Calculations on a pair made of an O monovacancy and substitutional Al on the Si site in α-quartz silicon dioxide in #154 (charge +1, C1 symmetry) with RPBE at r2SCAN's lattice yield an average distance between the defect Al atom and 3 neighboring O atoms of 1.691 angstrom.
With r²SCAN, we obtain for a pair made of substitutional Zr on the Y site and substitutional Al on the Y site in bixbyite yttria (charge -1, C1 symmetry) (remark: the structure may be metastable in r2SCAN) an average distance between the defect Al atom and 3 neighboring O atoms of 1.840 angstrom and a net integrated spin magnetization of 0 μ_B.